With r2SCAN+rVV10, we obtain for the reaction [C4H9S]* + Si2Cl6 → Cl* + [C4H9S]Si(SiCl3)Cl2 at a full inhibitor layer of butanethiol (bound by BuSH → C4H9S* + ½ H2; 6.1 per nm²), less one molecule per cell, on clean Cu(111) surface (1.48 nm² cell) an interatomic distance between the reacting silicon and sulfur atoms at the transition state of 2.55 Å, an interatomic distance between the reacting silicon and chlorine atoms at the transition state of 2.19 Å and an interatomic distance between the reacting chlorine and copper atoms at the transition state of 2.37 Å.
With r2SCAN+rVV10, we obtain for the reaction [S]* + SiH2I2 → I* + [S]SiH2I* at a full inhibitor layer of butanethiol (bound by BuSH → C4H9* + S* + ½ H2; 2.7 per nm²) on clean W(110) surface (1.48 nm² cell) an interatomic distance between the reacting silicon and sulfur atoms at the transition state of 2.72 Å, an interatomic distance between the reacting silicon and iodine atoms at the transition state of 2.73 Å and an interatomic distance between the reacting iodine and tungsten atoms at the transition state of 2.75 Å.